Computed values

| compound | symmetry | system | functional | result |
|---|---|---|---|---|
| (0001)-oriented Ni45Ag14Ge16 surface | P-3 | slab: large | RPBE | Ead of C using RPBE 4.92 eV; *CH3 adsorption energy ΔE from RPBE 1.22 eV; RPBE-calculated ΔE_ads(C) − ΔE_ads(CH3) 3.70 eV |
| Ba2WMoO8 | I-4 | - | r²SCAN | volume per atom 16.8 A^3/atom |